First-principles data

[r²SCAN+rVV10] one yttrium atom on a free-standing graphene sheet with a single carbon vacancy, at the energy maximum along the penetration reaction coordinate (remark: the spin state depends on the k-mesh): m_Hirshfeld(Y) = 0.06 μB, total spin magnetic moment = 1 μB